Computed values

SnCo3Ge2 [P6/mmm, #191] by r²SCAN+SOC → DOS near EF (about ±0.4 eV) 0.444 states/eV per atom
ErSCl [Pmmn, #59] by rVV10 → net magnetization 1.0 μ_B/atom
Mn2GeBr6 [C2/m, #12], isolated sheet, 1L by HSE06 → E_vac − E_CBM 3.0 eV
Nb3As2P [Imm2], (010) surface, 5.1 Å film by HSE06 (remark: doubtful: it includes the strain energy of another functional's geometry) → surface formation energy 2.8 J m-2
orthorhombic magnesium metasilicate perovskite, Pb_{Si}, with 25% lead by r2SCAN → theoretical gap between the highest occupied and lowest unoccupied levels 2.398 eV
diantimony trisulfide (Sb2S3), neutral V_{Sb} (3-fold site) in a sheet, supercell size: 30 atoms by HSE03 (remark: doubtful) → ionization potential (IP) 6.0 eV
Ta2MoPd(110) surface [P4/mmm, #123], 4.6 Å thick film by HSEsol (remark: doubtful: it includes the strain energy of another functional's geometry) → surface formation energy 2.5 J m-2
TiHfS4 [C2/m] by r²SCAN+D3(BJ) → lattice parameter along the a axis 13.07 angstrom, cell length b 3.519 angstrom, cell length c 6.092 angstrom, volumetric mass density 4.754 g cm⁻³, mean NN distance 2.451 angstrom, mean interatomic distance between hafnium and its 6 nearest neighbouring atoms 2.514 angstrom